First-principles data

1. O vacancy with added H and OH near the interface of nitrided SiO2 on the polar faces of 4H-SiC, d = 0.9 Å into nitrided a-SiO$_{2}$, interface 1 (4H-SiC Si face, (0001)): hybrid DFT (HSE06) (remark: one site in one model; a lower structure may be missing; this method missed its lab check) (+2/0) charge transition level above the VBM of 4H-SiC 1.10 eV
2. clean (2×1)-reconstructed Si$_{0.5}$Ge$_{0.5}$(001) under −2.0% epitaxial strain, matched to Si, reaction Se (adatom) + Si (top layer) → Se (top layer) + Si (adatom) (an adatom's exchange into the top layer), 2.36 nm² supercell: rev-vdW-DF2//r2SCAN+rVV10 (remark: not checked against measurements; its electronic state is in doubt; one random arrangement of the alloy) activation energy barrier (E$_{a}$) 1.48 eV, reverse barrier 1.21 eV
3. TaN(001)–amorphous SiO$_{2}$–TaN(001) junction with O added at an areal density of 4.0 nm⁻², Si atom (bonded to 3 O at 1.63 to 1.65 Å and 1 Si at 2.41 Å; 1.5 Å from the defect's centre; 3.0 Å into the amorphous SiO2 from the electrode's outer plane) at an O vacancy (3.9 Å into the amorphous SiO2 from the electrode's outer plane) in a stack: PBEsol ΔSCF on r2SCAN geometries (remark: atoms' shifts narrowly missed their lab check; one small model of the interface; the frozen core made Si's shifts 12% too large in test molecules) ΔBE (Si 2p, same atom, with defect minus without) -0.35 eV, ΔE$_{B}$^initial(Si 2p) vs. the same atom without the defect 0.03 eV, contribution of final-state screening to the silicon 2p XPS shift compared with the same atom without the defect -0.38 eV
4. hydroxylated α-cristobalite SiO$_{2}$(101) with 4.9 single silanols per nm², reaction O-SbCl2* + H → O-SbCl* + HCl (ligand's removal by a hydrogen atom; following O-H* + SbCl3 → O-SbCl2* + HCl; the grafted Sb is bonded to one O of the surface), 1.63 nm² supercell: r2SCAN+rVV10 Bader charge of the reacting Sb atom at the transition state 1.77 e, Bader charge of the reacting Cl atom at the transition state -0.51 e, Bader charge of the reacting H atom at the transition state -0.01 e
5. gallium arsenide, defect pair of an As-on-Ga antisite defect and B replacing Ga (As$_{Ga}$–B$_{Ga}$), charge +1, spin 1/2, about Cs symmetry, nucleus: As with 3 Ga at 2.46 to 2.47 Å and 1 As at 2.57 Å, 4.5 Å from the atom with the most spin: PBEsol on HSE06 geometries eQV_zz/h at the ⁷⁵As nucleus 115 MHz, Voronoi atomic spin population ρ 0.174 electrons
6. Cl on O's site in amorphous In-Zn oxide (In:Zn = 1:5), at an O site originally bonded to In at 2.04 Å, In at 2.08 Å, In at 2.13 Å: HSE06 (relaxed in HSE06) (remark: a learned potential made the glass; not checked against measurements; one site in one model; the ion has left its site, so it's more like an interstitial near a neutral vacancy) charge-state transition level (1+/1-) under the CBM -0.45 eV
7. unfunctionalized NiAl(110), ordered monolayer of the phosphonic acid C10H6F17O3P (R-PO(OH)2 → RPO3H* + ½ H2, R = 1H,1H,2H,2H-perfluorodecyl), areal density 2.47 nm⁻², 2-molecule supercell: rev-vdW-DF2 (remark: not checked against measurements) ΔE$_{rxn}$ per molecule (vs uncoated surface + gas, negative if favourable) -2.86 eV, grafting energy per unit area from the vapour onto the ungrafted surface (negative = favourable) -7.1 eV/nm², Φ$_{bare}$ 4.89 eV
8. a Ge vacancy near the interface of SiO2 on relaxed Si0.25Ge0.75(001), 4.7 Å into the Si0.25Ge0.75 from interface 2, at a site bonded to 3 Ge + 1 Si: hybrid DFT (HSE06) (remark: one site in one model; one charge is only metastable; includes a wider rearrangement of the stack; not converged with the cell's size; a broken-symmetry spin state; this method missed its lab check) E$_{T}$,vert(-2→-3) − E$_{V}$(Si$_{0.25}$Ge$_{0.75}$) 1.04 eV, lattice relaxation energy following the vertical -2 → -3 transition 0.16 eV, E$_{T}$,vert(-3→-2) − E$_{V}$(Si$_{0.25}$Ge$_{0.75}$) 0.75 eV, lattice relaxation energy following the vertical -3 → -2 transition 0.13 eV, mass-weighted atomic displacement on charge capture or emission, ΔQ (-2/-3) 2.8 amu^½ Å
9. baddeleyite (zirconia), defect pair of Hf replacing Zr and Ti replacing Zr (Hf$_{Zr}$–Ti$_{Zr}$), charge -2, spin 1, about C1 symmetry, nucleus: Zr with 7 O at 1.98 to 2.32 Å, 3.93 Å from the atom with the most spin: PBEsol on HSE06 geometries (remark: not checked against measurements) ⁹¹Zr quadrupole coupling constant C$_{Q}$ -32.9 MHz
10. bare Pt(111) slab, Si atom (in SiH; bonded to H, and to 3 Pt of the surface) of reacted SiH4 (split into SiH (on Pt) and 3 × H (on Pt)), surface coverage 0.94 nm⁻²: r2SCAN on r2SCAN+rVV10 geometries (remark: other products may be lower) Bader charge on Si in the ground state 2.11 e, Bader charge on Si in the core-hole state, including the charge of the hole 0.76 e, screening electrons gained by the adsorbate with the core hole (Bader count, which overstates charge transfer) 2.01
11. the gas-phase dissociative electron attachment e⁻ + NbCl5(C2H4) → NbCl4(C2H4) + Cl⁻: ωB97M-V//ωB97X-D3(BJ) (remark: not checked against measurements) 0 K thermochemical limit for the reaction -0.91 eV
12. (CH3)2NNH2(ads) on F-precovered Rh(111) with an F areal density of 9.9 × 10^14 cm⁻², 1.01 nm² of surface per periodic cell: optB88-vdW//rev-vdW-DF2 (remark: the same calculation in rev-vdW-DF2 missed its lab check on clean surfaces) adsorption energy ΔE$_{ads}$ (exothermic negative) -3.21 eV, change in adsorption energy relative to the clean surface (positive = weaker binding) -1.49 eV
13. the reaction Al(CH3)3* → Al(CH3)2* + CH3* on Al-terminated RuAl(100) precovered with 1.9 chd per nm², 1.61 nm² cell, chd: 1,3-cyclohexadiene: harmonic transition-state theory on r2SCAN+rVV10//rev-vdW-DF2 (remark: the same calculation in rev-vdW-DF2 missed its lab check on clean surfaces' barriers) log10(k$_{1}$/s⁻¹), forward step, T = 200 °C 2.5, log10(k$_{1}$/s⁻¹), forward step, T = 300 °C 4.4, log10(k$_{1}$/s⁻¹), forward step, T = 400 °C 5.7, decadic logarithm of the reactive sticking coefficient at 300 °C in the absence of blocking by the layer -0.2
14. α-Al2O3 (R-3c), Cl on O's site next to Hf on Al's site, charge +1, spin 1/2, about C1 symmetry, nucleus: O with 3 Al at 1.83 to 1.95 Å and 1 Hf at 2.08 Å, 2.08 Å from the atom with the most spin: DD-PBE0 on HSE06 geometries isotropic ¹⁷O HFCC -3.62 MHz, ¹⁷O anisotropic HFCC A$_{aniso}$ (A∥ = A$_{iso}$ + 2A_aniso) -6.02 MHz, C$_{Q}$(¹⁷O) -2.52 MHz, Voronoi atomic spin population ρ 0.065 electrons
15. InAl3As4 (P-43m), La on In's site, an ordered alloy, with the pure elements as reservoirs: hybrid DFT (HSE06) (remark: a hybrid suits this metal reservoir poorly; not checked against measurements) defect formation enthalpy with the Fermi energy at midgap -0.32 eV, ground-state defect charge for E$_{F}$ − E$_{V}$ = E$_{g}$/2 0.00 e, formation energy (charge 0, Fermi level at VBM) -0.32 eV
16. hydroxylated bixbyite In$_{2}$O$_{3}$(111) (3.4 bridging OH per nm²) with adsorbed NF$_{3}$, molecularly adsorbed at 0.56 per nm²: r2SCAN+rVV10 (remark: at best metastable, as a reacted form is lower in r2SCAN+rVV10) min. d(N–In), adsorbate N to surface In 2.77 angstrom, largest change in F-N bond length on adsorption -0.015 angstrom
17. ferroelectric orthorhombic hafnium oxide, defect pair of C replacing O and Sr replacing Hf (C$_{O}$–Sr$_{Hf}$), charge state +1, 3-fold coordinated O site, C1 symmetry: PBEsol at r2SCAN's lattice average distance between the defect C atom and 2 neighboring O atoms 1.396 angstrom
18. gallium phosphide, Ti replacing Ga (Ti$_{Ga}$), defect charge of +1: DFT (r2SCAN) mean Bader charge on 4 P atoms at 2.4 Å from the defect centre -0.96 e, mean Bader charge on 12 Ga atoms at 3.9 Å from the defect centre 0.80 e
19. unfunctionalized TiN(100), ordered monolayer of the carboxylic acid C12H22O2 (R-COOH → RCOO* + ½ H2, R = undec-10-enyl): BEEF-vdW on rev-vdW-DF2 geometries (remark: not checked against measurements; a small difference, which magnifies errors) incremental reaction energy per added molecule (3.20 → 3.74 nm⁻², negative if exothermic) -3.5 eV, incremental reaction energy per added molecule (3.74 → 4.48 nm⁻², negative if exothermic) -2.7 eV
20. monoclinic As2Se3 (P21/c), Co on As's site, on the 4e site with 3 Se neighbours at a mean 2.42 Å: r2SCAN+rVV10 net atomic charge of Co from Bader analysis, defect charge state -1 0.75 e
21. bare Ta(110) slab, Si atom (in SiH3; bonded to 3 H, and to 3 Ta of the surface; one of 2 alike) of the adsorbed product of the step Si2H6 → SiH3* + SiH3*, surface coverage 0.81 nm⁻²: r2SCAN ΔSCF on r2SCAN+rVV10 geometries (remark: its lab check passed, but had no case like this; the product may have lower forms) E$_{B}$(Si 2p3/2) (E$_{F}$ = 0, calibrated to one experimental line) 99.42 eV
22. ordered Hf$_{0.5}$Zr$_{0.5}$O$_{2}$ (Pc), defect pair of a vacant O site and H in an interstitial position (Vac$_{O}$–H$_{i}$), O site, 1 Hf + 2 Zr neighbours at a mean 2.11 Å, net moment 0 μB at charge +1 and 1 μB at charge 0: DFT (r2SCAN) (remark: one charge is never the lowest (negative U); the host also self-traps holes; such energies were too low in their lab check) vertical luminescence energy for valence-band hole capture, initial defect charge 0 3.26 eV
23. O vacancy plus added NH near the interface between amorphous HfO$_{2}$ and the amorphous InGa$_{3}$Zn$_{2}$O$_{8}$ beneath it, in the amorphous HfO$_{2}$, 0.2 Å away from interface 1: hybrid DFT (HSE06) (remark: one site in one model; shallow levels aren't counted; the passivant doesn't stay bonded at the defect; includes a wider rearrangement of the stack; a more oxidized form may be more stable) thermodynamically stable charge state with E$_{F}$ at the valence band maximum of amorphous InGa$_{3}$Zn$_{2}$O$_{8}$ 6 e
24. 3C-SiC (F-43m), interstitial Si, 3C polytype, charge 0, C2v symmetry, local vibrational mode: the 3rd highest of 4, mostly of atoms other than the defect's Si, in a phonon gap: DFT (r2SCAN) fraction of the mode's kinetic energy on a C atom 2.00 Å from the defect's Si atom (larger fraction of 2 such atoms) 0.38, lesser of the fractional contributions to the mode kinetic energy from the 2 C neighbours 2.00 Å away from the Si of the defect 0.29, fraction of the mode's kinetic energy on one Si atom 2.39 Å from the defect Si (larger fraction of 2 such atoms) 0.04, mode KE fraction on a Si neighbor at 2.39 Å from the defect Si (lower value of 2 such neighbors) 0.03
25. the aqueous cleavage of the Si-O bond of SiF3-OSi(OH)3 (a cluster model of SiO2) by water, 6 further explicit waters, in pure water, an alternative to the lowest path found, associative path: LC-ωPBE-D3(BJ)/SMD//B3LYP-D4 (remark: this method missed its lab check; rough, as a constrained structure stands in for a saddle) ΔG‡(25 °C, largest rise from reactants or any earlier minimum) 35.5 kJ mol⁻¹
26. indium gallium zinc oxide (R3m), Nb replacing In (Nb$_{In}$), orientationally averaged, ordered configuration, 1×10²⁰ cm⁻³ defects in the +2 charge state, without scattering by free carriers: PBEsol (partly with r2SCAN force constants) + T-matrix and Boltzmann transport (remark: the same calculation in r2SCAN missed its lab check on dopants that give free carriers; the defect's scattering is probably a little low; the change in the bonds probably reaches beyond the atoms calculated; the real, disordered material conducts heat much less well; probably a little high, from the phonon mesh) increase in inverse thermal conductivity at 300 K 11 m K/kW
27. amorphous 1:2:1 indium-gallium-zinc oxide, O atom (bonded to 1 In, 1 Ga and 1 Zn; 2.89 Å from the defect) at an O vacancy holding one H (charge -1; as H on metal; the missing O was bonded to 2 Ga and 1 Zn; nearest metals Ga at 1.4 Å, Ga at 2.1 Å, Zn at 2.6 Å, Ga at 2.9 Å and Ga at 3.1 Å): DFT (r2SCAN) (remark: such values missed their lab check; a learned potential made the glass; it may ionize in a larger cell; metals trap two of the electrons, and in HSE06 such forms are almost never as stable as charge +1) C_Q (e²qQ/h) of ¹⁷O 5.44 MHz, quadrupolar asymmetry parameter η$_{Q}$ 0.10
28. Fe_2 adsorbed on the (2×1) O/W(110) surface with 0.50 ML O in triply coordinated sites, energetically lowest form found, including reactive binding to the surface: r2SCAN+rVV10 (remark: this method missed its lab check; it reacts with the surface, and a lower structure may well be missing) per-atom dissociation energy of the supported cluster into isolated adatoms 0.21 eV, E/atom above the bulk metal 1.15 eV, E$_{b}$ = (E$_{slab}$ + n E$_{atom}$ − E$_{cluster}$/slab)/n 3.73 eV
29. β-Ga2O3 (C2/m) with Ta on 2.5% of the Ga sites (9.5×10²⁰ cm⁻³), periodic array of neutral dopants, site beside 6 O, at the undoped r2SCAN lattice, site symmetry m, no spin-orbit coupling: DFT (r2SCAN) (remark: not checked against measurements) Fermi velocity relative to that of the undoped band, corrected for supercell zone folding 0.97, spectral weight of the unfolded band at the Fermi surface 96 %, Ta-derived fraction of the band at the Fermi level E$_{F}$ 2.4 %, percentage contribution of the replaced atom to the undoped band at the Fermi level 1.3 %
30. (2×2)-O_fcc/Ir(111) at θ_O = 0.25, Mo atom (bonded to 5 Cl, and to O of the surface) of intact adsorbed MoCl5, surface coverage 0.98 nm⁻²: RPBE ΔSCF on r2SCAN+rVV10 geometries (remark: its lab check passed, but had no case like this; may be in another magnetic state; its calibration, in a metal, may not carry over; at best metastable, as a reacted form is lower; a bond of the surface opens; less sure for a transition metal in a compound) E$_{B}$(Mo 3d5/2) (E$_{F}$ = 0, calibrated to one experimental line) 229.41 eV
31. a single Pt adatom on Au(111) under 1.5% of biaxial tension: transition-state theory on RPBE with r2SCAN+rVV10's prefactor (remark: not checked against measurements; only a scale, as the barrier is under 3 kT) rate constant k$_{hop}$(400 °C) per path, easiest direction 1.3e+11 s⁻¹
32. ferroelectric Pca2_1 Hf$_{0.5}$Zr$_{0.5}$O$_{2}$(001) film sandwiched between Ti-terminated TiN(111) electrodes under short-circuit conditions, 8 cation planes thick, ordered alloy, rock-salt TiN strained to fit the film, abrupt single-domain model, polarization counted from cubic fluorite, with Y in place of all the outermost cations and 1/2 O removed for each outermost cation at its top interface, polarized toward the top interface: TASK on r2SCAN+rVV10 geometries (remark: not checked against measurements; the reference film became distorted at an interface) Δ(E$_{CBM}$ − E$_{F}$) at the top interface relative to the stoichiometric termination 0.08 eV